Calculated properties

CCSD(T) with a fixed core hole on r²SCAN+rVV10 geometries gives an F atom (bonded to N; one of 3 alike) of gaseous nitrogen trifluoride (NF3) (single molecule in vacuum) a core-level F 1s binding-energy shift (relative to F bonded to H in gaseous HF) of 0.63 eV.
r²SCAN ΔSCF on r²SCAN+rVV10 geometries predicts that an F atom (bonded to Si of the surface; F-surface Si 1.57 Å) of reacted MoF6 (split into F3Mo (on N) and 3 × F (on Si)) on bare β-Si3N4(0001) (coverage 0.67 per nm²) (remark: not checked against measurements; the surface is metastable, as it has a lower form; other products may be lower) has a core-level F 1s binding-energy shift (relative to F bonded to Mo in gaseous MoF6) of -1.49 eV, an initial-state part of the F 1s shift (relative to F bonded to Mo in gaseous MoF6) of -1.35 eV and a final-state (screening) part of the F 1s shift (relative to F bonded to Mo in gaseous MoF6) of -0.14 eV.
RPBE ΔSCF on r²SCAN+rVV10 geometries gives an F atom (bonded to Ta of the surface; one of 4 alike) of reacted SF4 (split into S (on Ta) and 4 × F (on Ta)) on TaN(100) (cubic, clean, distorted) (adsorbed at a surface density of 0.65 × 10¹⁴ per cm²) (remark: not checked against measurements; the thin slab distorts; the surface is metastable, as it has a lower form; the slab is probably too thin, so it may be 0.4 eV off; other products may be lower) a core-level F 1s binding-energy shift (relative to F bonded to S in gaseous SF4, a mean over 4 such atoms, after adding the adsorbate-free surface's work function) of -6.38 eV.
RPBE ΔSCF on r²SCAN+rVV10 geometries gives an F atom (bonded to C; F-C 1.35 Å; one of 2 alike) of intact adsorbed hexafluorobutadiene on adsorbate-free Cu (111) facet (adsorbed at a surface density of 1.14 × 10¹⁴ per cm²) (remark: not checked against measurements) a core-level F 1s binding-energy shift (relative to F bonded to C in gaseous C4F6, F-C 1.35 Å, after adding the adsorbate-free surface's work function) of -2.33 eV.
HSE06 ΔSCF on r²SCAN geometries predicts that F on O's site next to a vacancy of O in HfSiO4 (I41/amd) (charge -1, atom: F with 2 Hf at 2.06 to 2.21 Å, 1 O at 2.38 Å and 1 Si at 2.59 Å, part of the defect) (remark: such values missed their lab check, which had only other elements) has a core-level F 1s binding-energy shift (relative to F on O's site at charge +1) of -3.63 eV.
all-electron r²SCAN ΔSCF on r²SCAN+rVV10 geometries predicts that an F atom (bonded to Ta; F-Ta 1.88 Å; one of 2 alike) of gaseous tantalum pentafluoride (TaF5) (single molecule in vacuum) (remark: its lab check passed, but lacked some of these elements) has a core-level F 1s binding-energy shift (relative to F bonded to H in gaseous HF) of -1.71 eV.
PBEsol ΔSCF on r²SCAN+rVV10 geometries predicts that an F atom (in C5HF6O2; bonded to C, and to Hf of the surface) of reacted hexafluoroacetylacetone (enol) (split into C5HF6O2 (on Hf) and H (on O)) on monoclinic HfO$_{2}$ with a fluorinated (001) face carrying bridging fluorine at an areal density of 7.6 nm⁻² (adsorbed at a surface density of 0.95 × 10¹⁴ per cm²) (remark: not checked against measurements; one of several forms of this termination; the surface is metastable, as it has a lower form; other products may be lower) has a core-level F 1s binding-energy shift (relative to F bonded to C in gaseous Hhfac, a mean over 3 such atoms) of -0.60 eV.
PBEsol ΔSCF on r²SCAN geometries predicts that a pair made of a F dopant on an O site and an O vacancy in ZrSiO$_{4}$ (I4$_{1}$/amd, no. 141) (charge +3, atom: F with 2 Zr at 2.11 to 2.22 Å and 2 O at 2.43 to 2.54 Å, part of the defect) (remark: such values missed their lab check, which had only other elements) has a core-level F 1s binding-energy shift (relative to F on O's site at charge +1) of -2.57 eV.